Simulation summary

With r²SCAN+rVV10, we obtain for C22H12MnO8 (P-1, No. 2) a mean phonon frequency (Mn) of 181 cm-1, a mean phonon frequency (H) of 1666 cm-1, a mean phonon frequency (C) of 894 cm-1 and a mean phonon frequency (O) of 498 cm-1.
With DFT-r2SCAN, we obtain for AgCrSnSe2S2 (Imm2) a mean phonon frequency of 178 cm-1, a Debye temperature of the mean phonon frequency of 341 K, a widest phonon gap of 8 cm-1, a zero point energy of 33.0 meV/atom and an isochoric specific heat at 298 K of 0.324 J/(g K).